First-principles data

Compound  Space group  System  Functional  Result
SrRuIrGa2  I-4m2  (100) surface, 12.7 Å film  MS1  E_vac − E_F 3.9 eV
intermetallic MnRu2Al5  I4/mmm, tetragonal  -  PET-OMat-S (machine-learned potential)  polycrystalline shear wave velocity 3.609 km s⁻¹; elastic Debye temperature θ_D 499.3 K